Formula	Space group	Method	Work function [eV]
Ti$_{3}$VS$_{6}$ (11$\bar{2}$6) surface	No. 148	r2SCAN	4.6
Zr$_{3}$In (110) surface	No. 123	r2SCAN+rVV10	4.0